First-principles data

| formula | system | functional | remark | result |
|---|---|---|---|---|
| reaction TaF₂* + H* → TaF* + HF* on Al-terminated Al₃Ta(110) | - | rev-vdW-DF2 | this method puts whole depositions too far uphill | reaction energy (each species adsorbed separately) 1.55 eV |
| surface reaction CH₂NC(CH₃)NCH* → CH₂NC(CH₃)NC* + H* on the Ni-terminated δ-Ni₂Si(100) surface (axes b < a < c) | - | r2SCAN+rVV10//rev-vdW-DF2 | not checked against measurements | reaction energy (each species adsorbed separately) 0.25 eV |
| amorphous Al₂O₃ film surface with an areal OH density of 7.2/nm² | reaction HfI4 → HfI3* + I*, 1.11 nm² supercell | rev-vdW-DF2//r2SCAN+rVV10 | not checked against measurements; one patch of a glass that a learned potential made; other bonds change too; the slab has a lower form | reaction energy (from the separated reactants to the adsorbed products) -1.78 eV |
| the reaction MoCp(CO)2(NO)* + O* → Mo(CO)2(NO)* + cyclo[CH(O)CHCHCHCH]* on Mo(111) | - | rev-vdW-DF2 | this method puts whole depositions too far uphill | reaction energy (each species adsorbed separately) 1.22 eV |